DFT results

When an O atom (bonded to 2 In, 1 Ga and 1 Zn; 3.16 Å from the defect) at an O vacancy (charge +2; the missing O was bonded to 2 In, 1 Ga and 1 Zn; nearest metals Ga at 2.1 Å, In at 2.4 Å, Zn at 2.6 Å, In at 2.8 Å and Zn at 3.2 Å) in InGaZnO₄ with an amorphous structure is calculated with r2SCAN (remark: such values missed their lab check; a learned potential made the glass; includes a lasting rearrangement of the glass), the ¹⁷O quadrupolar coupling constant C_Q is 2.31 MHz and the η (EFG) is 0.86.